DFT results

Th2BI2 (R-3m) was studied in r²SCAN+rVV10, where its compression modulus equals 36 GPa.

Within DFT-r2SCAN, inverse spinel FeGa2O4 (Imma) is found to have a compression modulus of 199 GPa.

CaLaAlO4 (I4mm) was studied in DFT-r2SCAN, where its compression modulus equals 169 GPa.

Within r²SCAN+rVV10, CaCuN (P4/mmm) is found to have a compression modulus of 103 GPa.

Within DFT-r2SCAN, Tm3Cu4Si4 (Immm) is found to have a compression modulus of 121 GPa.

Within DFT-r2SCAN, Ba3Pt2O7 (Cc) is found to have a compression modulus of 81 GPa.

BaNbS3 (P63/mmc) was studied in DFT-r2SCAN, where its compression modulus equals 53 GPa.

braunite Mn7SiO12 was studied in DFT-r2SCAN, where its compression modulus equals 188 GPa.